Calculated properties

Formula, Space group, Method, Remark, Result, experiment
HfI2O4Sc2, P-3m1, r²SCAN+D4, -, mass per unit volume 6.31 g cm⁻³, -
HoTcSi, Pnma, r2SCAN, -, ΔEf -0.64 eV per atom, -
B2 AlRh (110) surface, Pm-3m, r2SCAN, "on (110), with the saddle 0.56 eV below the gas", r²SCAN barrier height Eb for dissociative chemisorption of gaseous H2 0.00 eV, -
Ho2Ni2Sc, P4/mbm, r2SCAN, -, mass per unit volume 8.12 g cm⁻³; electronic DOS g(EF) 0.734 per eV per atom, -
B2Ir3La (11-21) surface, P6/mmm, r²SCAN+rVV10, -, surface energy γ 2.08 J/m2, -
Si2Sr, P-3m1, PBE, -, calculated Eg 0.00 eV, "Si2Sr (Si2Sr type, P4332): band gap 0.04 eV (thermal gap from carrier density at 180-300 K, Hall carrier density)"
YBe2, P6/mmm, r2SCAN, -, ΔEf 0.04 eV per atom, -
CCa2Cl2N2, C2/m, r2SCAN, -, calculated Eg 5.04 eV, -